First-principles data

Formula	Symmetry	Case	Theory	Effective polar optical phonon energy [meV]	P-wave modulus (AMSET input) [GPa]
AuInSe2	I-42m	temperature: 300, carriers: electrons, doping: 19	DFT (r2SCAN)	15	34